Computed values

The initial uptake of tetraisopropoxohafnium with no inhibitor on Si(100)-(2×1), with one H on each dimer atom versus amorphous SiO2 with 4.1 OH per nm² (precursor at 10 Pa) was studied in transition-state theory on r²SCAN+rVV10 (no better than guessing on published processes) (remark: this method missed its lab check on sticking probabilities; first steps on ideal surfaces, not a film's selectivity; one patch of a glass that a learned potential made; the limits are for a further step that takes 1 s or no time; the slab has a lower form; this approach missed its lab check on selectivity), where its log10(uptake rate on H-terminated Si / uptake rate on SiO$_{2}$) at 150 °C (lower bound) equals -12.7, its log10(uptake rate on H-terminated Si / uptake rate on SiO$_{2}$) at 250 °C (lower bound) equals -11.5, its upper limit of log10 selectivity (ratio of uptake rates) for H-terminated Si over SiO$_{2}$ at 150 °C equals -10.6 and its upper limit of log10 selectivity (ratio of uptake rates) for H-terminated Si over SiO$_{2}$ at 250 °C equals -10.1.